Q: What does MACE-MPA-0 (machine-learned potential) give for ordered Al0.75Ga0.25N (P3m1)?
A: The heat of formation is -1.2 eV/atom.

Q: What does DFT-r2SCAN give for Rb2Se5 (C2/m)?
A: The heat of formation is -0.7 eV/atom.

Task: estimate the DFT-r2SCAN result for Ag3Ca3SbP2 (P-6).
Answer: heat of formation -0.8 eV/atom

Task: estimate the DFT (LDA) result for MnNaKH6 (P4/nmm).
Answer: heat of formation -0.1 eV/atom